Calculated properties

DFT (PBEsol) run on wurtzite aluminum nitride (P63mc, #186), V_N (q = 0) defect, 36 atoms/cell finished: mean outward shift of the defect site's first shell of neighbours = -0.028 Å, largest shift of a host atom = 0.033 Å
DFT (PBEsol) run on CdIn2, thin film exposing the (001) face, slab thickness ca. 8 Å, Miller indices {111} in the underlying cubic lattice, Ga substitution at the outermost In positions finished: work function = 4.33 eV
DFT (PBE) run on triclinic ordered GaAlSi0.25Ge0.75O5 (P1, #1) finished: hole mass (harmonic mean over directions) = 2.815 m_e, energy of mixing from GaAlGeO5 and GaAlSiO5 in the Pc structure = 0.632 meV/atom
DFT (PBE) run on rhombohedral YSc2AlN4 (R3m, #160) finished: calculated band gap = 0.20 eV